Cl_O in amorphous Ga-Zn oxide (Ga:Zn = 5:1), 3-fold O site, pre-defect distances 1.81/1.92 Å to Ga and 2.02 Å to Zn
functional: HSE06
remark: a learned potential made the glass; not checked against measurements; one site in one model; the ion has left its site, so it's more like an interstitial near a neutral vacancy; includes a lasting rearrangement of the glass
transition level ε(+1/-1) measured down from the CBM: -0.21 eV

[Ca(NH2OH)(OH)(H2O)6]⁺ cation in water, dodecahedral, singlet, ligand bound by 1 amine N, protonated at O on N; ligand, in any protonation state: hydroxylamine
functional: ωB97M-V/SMD//B3LYP-D4 with no outer waters
WBI(Ca–N_amine): 0.06
Wiberg index W_Ca–OH: 0.08
minimum Ca–water Wiberg bond order: 0.05
maximum Ca–OH₂ Wiberg bond index: 0.06

bare InP(110), band of the symmetric C-H stretch of CH3 bonded to Si (3 modes per cell) at the reacting site after the step SiMe3(NMe2) → SiMe3* + NMe2*, 1.5 nm² cell
functional: r2SCAN+rVV10
remark: the product may have lower forms
⟨d⟩ of the stretching bonds: 1.095 Å
Cartesian interatomic force constant along the bond: 29.7 eV/Å²

amorphous 1:3:6 indium-gallium-zinc oxide, O atom (neighbours Zn at 1.94 Å (which has 3 O), Ga at 1.94 Å (4 O), Ga at 1.97 Å (4 O), Zn at 2.37 Å (4 O); 2.0 Å from the defect) at an O vacancy (charge +2; the missing O was bonded to 2 Ga and 1 Zn; nearest metals Ga at 1.6 Å, Ga at 2.0 Å, Zn at 2.4 Å, Ga at 3.3 Å and Zn at 3.3 Å), spectral broadening 1 eV, measured ZnO peak used as the energy calibration standard
functional: r2SCAN with a full core hole
remark: not checked against measurements; a learned potential made the glass; includes a lasting rearrangement of the glass
O K-edge XAS peak cross-section (1st of 2 peaks): 1.22 Mb
σ_peak (O K-edge, 2nd of 2 peaks): 0.95 Mb

gas-phase insertion Ti(CH3)2Cp2 + SiF2 → Ti(SiF2CH3)(CH3)Cp2
functional: ωB97X-D3(BJ)
distance between the Ti and C atoms of the reacting bond in the first reactant: 2.14 Å
MBO(Ti–C) for the reacting bond in the first reactant: 1.11
Hirshfeld atomic charge on titanium in reactant 1: 0.34 e

4H-SiC (space group P63mc), As on Si's site next to P on Si's site, in its lowest form at each charge
functional: r²SCAN
remark: the pair may not be bound; its two charges lie on unlike sites or axes; not checked against measurements
transition level ε(+2/0) measured from the VBM: 2.34 eV
pressure coefficient of the (+2/0) transition level relative to the valence band maximum: 18 meV/GPa
d[EC − ε(+2/0)]/dP: -16 meV/GPa

unpassivated clean GaP(110) surface, neutral Si atom on Ga's site, 1.25 nm² surface cell
functional: r2SCAN+rVV10
remark: this method missed its lab check
ΔE_seg(L6→L1, the top layer), negative for favourable segregation: -0.80 eV
energy change on moving the atom from the sixth layer to the second layer: -0.54 eV
6th-to-3rd-layer segregation energy, negative when segregation is favoured: -0.36 eV
segregation energy from layer 6 to layer 4, negative if favorable: -0.24 eV

alpha-Al2O3 (space group R-3c), Re on Al's site, charge -1, spin 1/2, about C1 symmetry, nucleus: Re with 6 O at 2.08 to 2.13 Å, part of the defect and with the most spin
functional: r2SCAN on HSE06 geometries
remark: transition-metal guests' couplings missed their lab check; the orbital term is left out, and may be large
anisotropic ¹⁸⁷Re hyperfine constant b (A∥ = a + 2b): -207 MHz

aminated monoclinic HfO2(001), with 3.8 bridging NH2 and 3.8 bridging OH per nm², band of the antisymmetric Hf-O stretch of OH bonded to two Hf (mixed with the antisymmetric Hf-N stretch of NH bonded to three Hf; one mode per cell) at the reacting site after the step N-H* + HfCl4 → N-HfCl3* + HCl, 1.1 nm² cell
functional: PBEsol
remark: such values missed their lab check in r2SCAN+rVV10; the product may have lower forms; less sure, as it couples to atoms that were held
wave number (harmonic): 589 1/cm

gas-phase formation of TiClF3 and SiF(CH3)3 from TiF4 and SiCl(CH3)3 via ligand exchange
functional: PBE0-D3(BJ)//ωB97X-D3(BJ)
remark: not checked against measurements
298 K reaction enthalpy: -8.5 kJ mol⁻¹

aqueous [Sn(C6H4O2)(OH)4]²⁻, octahedral, singlet, ligand bound by 2 phenolic O; ligand, in any protonation state: catecholate
functional: B3LYP-D4/C-PCM with no outer waters
r(O–H) for the most positive H: 0.969 Å
ZPVE: 359.1 kJ mol⁻¹
Sn coordination number: 6

tantalum disilicide (space group P6222), migration of the sulfur interstitial, S sitting on an Si site, Si displaced, slowest direction, in-plane (001)
functional: r2SCAN+rVV10 + harmonic transition-state theory on rescaled r2SCAN geometries and vibrations
remark: not checked against measurements; one saddle of the network is mostly a move of host atoms, with an assumed prefactor; most of the impurity would be trapped at vacancies, so a measured diffusivity would be lower; reaching this path from the most stable site may cost more
log10 of the diffusion coefficient in m²/s at 100 °C: -17.9
log10 of the diffusion coefficient in m²/s at 400 °C: -13.1
log10 of the diffusion coefficient in m²/s at 800 °C: -10.9
diffusion activation energy Q (from the slope of the Arrhenius plot at 400 °C): 0.79 eV
log₁₀[D₀/(m² s⁻¹)] at 400 °C: -7.1

elementary step Ni(CH2CHCH2)2* → Ni(CH2CHCH2)(CH2CHCH)* + H* on NiSi2(111) (Si termination) with CH2CHCH2 pre-adsorbed at 5.2 per nm², surface cell area 1.15 nm²
functional: RPBE//rev-vdW-DF2
remark: the layer has a lower arrangement that the search missed; the layer rearranges into a higher form than its reference, and a lower one may exist; the search may have missed a lower arrangement of the layer; it binds differently on the clean surface
ΔETS relative to the clean surface (gas-phase reference for both): 3.51 eV

OH-terminated α-cristobalite SiO2(101) with 4.9 OH nm⁻² as single silanols, reaction Ga-O-H* + SiH3(NiPr2) → Ga-O-SiH3* + HNiPr2 (next cycle's ligand exchange; following O-H* + GaMe3 → O-GaMe2* + CH4 and then O-GaMe2* + H2O → O-GaMe(OH)* + CH4 and then O-GaMe(OH)* + H2O → O-Ga(OH)2* + CH4; the grafted Ga is bonded to one O and one OH of the surface), 1.63 nm² supercell
functional: transition-state theory on r2SCAN+rVV10
remark: this method missed its lab check on barriers; a barrierless path may exist; the reference surface relaxed to a lower form; the starting fragment isn't quite the equation's
log₁₀(k / s⁻¹), barrier crossed from an intermediate, 100 °C: 1.9
log₁₀(k / s⁻¹), barrier crossed from an intermediate, 200 °C: 4.0
log₁₀(k / s⁻¹), barrier crossed from an intermediate, 300 °C: 5.4
log₁₀(k / s⁻¹), barrier crossed from an intermediate, 400 °C: 6.3

amorphous InGaO_x (In/Ga = 1/2), H that isn't a hydroxyl's at an O vacancy holding one H (charge 0; with one electron trapped on metals)
functional: HSE06 on r2SCAN geometries
remark: not checked against measurements; a learned potential made the glass; such forms are almost never the stable ones; some sites may ionize in a larger cell; some sites have a separate and much higher structure than the next lower charge's
Fermi contact term for ¹H, mean over the 8 sites bonded to 1 In and 1 Ga: 46 MHz

added La atom in a-Si4O5N2, charge state 0, ground-state site in each structural model, averaged over models
functional: r2SCAN+rVV10 on r2SCAN geometries
remark: not checked against measurements; a learned potential made the glass
insertion energy relative to bulk La: -1.90 eV
solution energy relative to a free lanthanum atom: -6.11 eV

zinc-doped 4H-SiC (P6_3mc) containing 1.3×10²¹ cm⁻³ of substitutional Zn_C (2.78% of that sublattice), periodic supercell, dopant charge state q = 0, h site next to 4 Si, undoped r2SCAN cell parameters, site point group 3m, SOC not included
functional: LAK on r2SCAN geometries
remark: not checked against measurements; another form is close in energy, and other methods may prefer it
calculated mean energy of the 2nd-lowest spin-majority impurity band within the band gap above the VB edge: 1.44 eV
calculated E_min − E_VBM of the second-lowest majority-spin impurity band in the gap: 1.17 eV
calculated maximum energy of the second-lowest majority-spin in-gap impurity band above the VBM: 1.81 eV
occupation of the second majority-spin in-gap impurity band counted up from the lowest: 99 %
Zn site projection of the second-lowest spin-majority in-gap defect band: 29 %
weight of the second-lowest majority-spin in-gap impurity band on the atoms neighboring Zn: 28 %

oxygen vacancy near the a-HfO2/a-Al2O3 interface, a-HfO2 side, 1.9 Å from interface 1, site with 3 Hf nearest neighbors
functional: HISS
remark: one site in one model; the same calculation in HSE06 missed its lab check
effective correlation energy U_eff at charge state 0: 0.72 eV
effective correlation energy U_eff at charge state -1: -0.15 eV

layered hexagonal (held flat) Zn0.67Mg0.33O with In on 12.5% of the cation sites and compensating vacancies on 6.25% of the cation sites, stress-free, one quasi-random Zn23Mg16In6O48 cell
functional: LDA
remark: not checked against measurements
lattice parameter a: 3.457 Å
c-axis lattice parameter: 4.337 Å

Ru at the Σ19 (331) symmetric tilt boundary about the [1-10] axis in fcc Cu, 1 solute atom per 1.11 nm²
functional: PBEsol
remark: only its sign in r2SCAN was checked against measurements
Rice-Wang strengthening energy per solute atom (positive = strengthening, negative = embrittling), solute in its most stable site on either fracture surface: 0.18 eV

the aqueous oxidation of the Ge-Si bond of GeH(SiH3)(OH)-SiH3 (a cluster model of SiGe) by H2O2 with HF, 3 further explicit waters, etchant at 1 mol/L, its parts already together, multistep oxidation
functional: ωB97M-V/C-PCM//B3LYP-D4
remark: this method missed its lab check; the change with temperature is unreliable; ωB97M-V's barriers for Ge and SiGe are far above those from measured etch rates
common logarithm of the transition-state theory (TST) rate per bond per second with 1 molar pre-associated etchant at 80 °C: 1.1

ruthenium (space group Fm-3m), [100] tensile test at a constant confining pressure of 4 GPa, other stresses relaxed, stress and strain measured from the hydrostatically compressed state
functional: r²SCAN
remark: past the first instability in r2SCAN
minimum Ru–Ru distance at maximum stress among atoms that are neighbors in the unstrained crystal: 2.53 Å
max. Ru-Ru interatomic distance at max. stress (zero-strain neighbor list): 2.92 Å

zinc-blende gallium phosphide, sulfur-vacancy pair (S_P–Vac_Ga), charge 0, spin 1, about C3v symmetry, nucleus: P with 4 Ga at 2.36 to 2.37 Å, 3.91 Å from the atom with the most spin, mean of 3 alike
functional: r2SCAN on HSE06 geometries
Voronoi spin population of the atom: 0.033 electrons

amorphous GaZnO_x (Ga/Zn = 1/2), Zn atom (bonded to 4 O at 1.89 to 2.05 Å), undefected host, quenched structure no. 5
functional: HSE06 on r2SCAN geometries
remark: such values missed their lab check; a learned potential made the glass
⁶⁷Zn quadrupole coupling constant (C_Q): -22.9 MHz

bare zinc-blende ZnS(110), C atom (bonded to 3 H and Si; one of 3 alike) of intact adsorbed SiMe3(NMe2), adsorption density 0.82 nm⁻²
functional: HSE06 ΔSCF on r2SCAN+rVV10 geometries
remark: not checked against measurements
C 1s core-electron binding energy (CEBE) relative to that of C with 3 H and one Si as bonded neighbours in the free Me3SiNMe2 molecule: 0.10 eV

amorphous Ga2O3, Ga atom (with a share of the trapped electrons; neighbours O at 1.92, 1.97 and 2.11 Å; nearest metal Ga at 2.85 Å; 3.16 Å from the defect) at interstitial H (charge -1; as a hydroxyl; nearest metals Ga at 2.5 Å, Ga at 2.5 Å, Ga at 2.7 Å, Ga at 3.2 Å and Ga at 3.2 Å)
functional: r²SCAN
remark: such values missed their lab check; a learned potential made the glass; metals trap two of the electrons
⁷¹Ga NMR quadrupolar coupling parameter C_Q: -32.7 MHz
EFG asymmetry parameter η: 0.60

tetragonal SrTiO3 (space group I4/mcm), Mg on Ti's site, net spin 1 μB at charge -1 and 0 μB at charge -2
functional: HISS
remark: one charge is never the lowest (negative U); depends on the cell's size; may include a distortion of the host itself; such values missed their lab check
accepting-mode phonon energy ħΩ for charge state -1, along the -1/-2 configuration coordinate: 34 meV
reorganization energy in charge state -2, from the optimized geometry of charge state -1: 1.49 eV
HR factor, q = -2, starting at the q = -1 geometry: 37
accepting-mode phonon energy ħΩ for charge state -2, along the -1/-2 configuration coordinate: 35 meV
0 K emission peak width (FWHM) for capture of a CBM electron by the -1 charge state: 0.59 eV

clean Mo(110), band of the C-H stretch of CH bonded to two C and Mo (one mode per cell) at the reacting site after the step RuCp2 → Ru(C5H5)* + C5H5*, cell area 1.1 nm²
functional: PBEsol
remark: the product may have lower forms
⟨d⟩ of the stretching bonds: 1.092 Å

hydroxylated wurtzite ZnO(0001) with a bridging OH density of 5.6 × 10¹⁴ cm⁻², surface Zn atom (bonded to 3 O, and to Cl of the adsorbate; 1.3 Å below the adsorbate-free surface's top heavy atom; one of 2 alike) beside reacted TaCl5 (split into Cl4Ta (on O and Zn) and Cl (on Zn)), adsorption density 0.92 nm⁻²
functional: HSE06 ΔSCF on r2SCAN+rVV10 geometries
remark: its lab check passed, but had no case like this; the slab has an unscreened polarization field; the slab's own field lowers the top's lines by roughly 0.2 eV against the substrate's; other products may be lower
Zn 2p3/2 CLS relative to the substrate component: 0.31 eV

non-crystalline Al2O3 layer over a non-crystalline InGaZnO4 underlayer, added F atom (bonded to 2 Al at 1.76 to 1.98 Å with an angle of 113°; 4.2 Å into the amorphous Al2O3 from the interface) at an O vacancy with added 2 F (charge 0; 5.6 Å into the amorphous Al2O3 from the interface) in a stack
functional: HSE06 ΔSCF
remark: atoms' shifts narrowly missed their lab check; one small model of the interface
core-level F 1s binding energy (on a scale that puts the mean O 1s line of the amorphous Al2O3 at 531 eV, calibrated to one measured line of each element): 685.89 eV

reactant complex of the gas-phase oxidative addition IrCp + NH3 → IrH(NH2)Cp, S = 1
functional: PW6B95-D3(BJ)//ωB97X-D3(BJ)
remark: not checked against measurements; strong spin-orbit coupling is left out
enthalpy relative to the separated reactants at 298 K: -153.8 kJ mol⁻¹

outward diffusion of N at the W(110) surface, the most weakly bound atom of an adsorbed layer of 10.5 N atoms/nm² (6 per cell), with the others left on the surface, from its most stable site 2.15 to 4.3 Å deep to that up to 2.15 Å deep
functional: RPBE on rescaled rev-vdW-DF2 geometries
remark: not checked against measurements
overall activation barrier Ea (not ZPE-corrected): 1.18 eV